1. tetragonal Cs₂Mg₃SnSb₄ (P4₂/mcm): PBE theoretical least direct gap 0.17 eV
2. TlAuI2 (C2/m): HSE06 theoretical least direct gap 3.34 eV, density 5.97 g/cm³